DFT results

According to r2SCAN, Reuss's bound at 300 K, Li6BeO4 [C2/c] has a r2SCAN Reuss-averaged bulk modulus at 300 K of 73.4 GPa.

According to r2SCAN, Reuss's bound at 300 K, NiZn₂ [Cmcm] has a r2SCAN Reuss-averaged bulk modulus at 300 K of 133.9 GPa.

At the r2SCAN, Reuss's bound at 300 K level, SiOS [I-43m] shows a r2SCAN Reuss-averaged bulk modulus at 300 K of 11.6 GPa.

According to r2SCAN, Reuss's bound at 300 K, Y7ZrW4N16 [P-1] has a r2SCAN Reuss-averaged bulk modulus at 300 K of 132.0 GPa.

According to r2SCAN, Reuss's bound at 300 K, Y₆IrO₁₂ [R-3] has a r2SCAN Reuss-averaged bulk modulus at 300 K of 149.2 GPa.

At the r2SCAN, Reuss's bound at 300 K level, 9R-silicon shows a r2SCAN Reuss-averaged bulk modulus at 300 K of 94.9 GPa. Experiment gives Si (cubic diamond, Fd-3m) a bulk modulus of 98 GPa (298 K).

At the r2SCAN, Reuss's bound at 300 K level, zinc-blende GeSi shows a r2SCAN Reuss-averaged bulk modulus at 300 K of 82.3 GPa.

At the r2SCAN, Reuss's bound at 300 K level, Eu2Cu3Ag6In8 [R-3m] shows a r2SCAN Reuss-averaged bulk modulus at 300 K of 67.9 GPa.